First-principles data

Compound; Case; Method; Remark; Result
OH- and NH-terminated β-Si3N4(0001) (6.0 OH/nm², 6.0 NH/nm²); reaction O-H* + HfCp2Cl2 → O-Hf(C5H5)Cl2* + CpH (HfCp2Cl2 = dichlorobis(cyclopentadienyl)hafnium), in-plane cell area 1.50 nm², pressure of the gas 10 Pa; transition-state theory on optB88-vdW//r²SCAN+rVV10; "r2SCAN+rVV10 missed its lab check on sticking probabilities; the slab has a lower form; with estimated vibrations"; "base-10 logarithm of the per-site net rate in s⁻¹ at 150 °C, assuming no competing reactions -9.6; base-10 logarithm of the per-site net rate in s⁻¹ at 250 °C, assuming no competing reactions -8.0; base-10 logarithm of the per-site net rate in s⁻¹ at 350 °C, assuming no competing reactions -6.8; base-10 logarithm of the per-site net rate in s⁻¹ at 450 °C, assuming no competing reactions -6.0"
isolated neutral Al–Zr diatomic system; pair energy minus the sum of the isolated-atom energies, lowest state found; scalar-relativistic PBE0; not checked against measurements; "interaction potential at an internuclear distance of 0.2 Å 9720.3 eV; interaction potential at an internuclear distance of 0.25 Å 5992.6 eV; interaction potential at an internuclear distance of 0.3 Å 3901.7 eV; interaction potential at an internuclear distance of 0.35 Å 2677.9 eV; interaction potential at an internuclear distance of 0.4 Å 1923.4 eV; interaction potential at an internuclear distance of 0.45 Å 1421.1 eV"